Calculated properties

| crystal | space group | method | average interband dielectric loss factor ε″ over the 800–2500 nm band |
|---|---|---|---|
| CaPd₆Al₁₂ | R3̄m, #166 | r²SCAN | 38 |
| BiSn5Se6 | C2/m | r2SCAN+rVV10 | 25 |
| Sc6CuC4 | Cmcm | r²SCAN | 17 |
| LaRhPO | P4/nmm | r²SCAN | 5.5 |
| FeB-type HfB | - | r²SCAN | 12 |
| PdZn | C2/m, #12 | r²SCAN | 20 |
| Hf₃Zn₂Ga₄ | C2/m, #12 | r²SCAN | 29 |
| ordered CoTe₀.₅Se₁.₅ | C2/m, #12 | r2SCAN+rVV10 | 27 |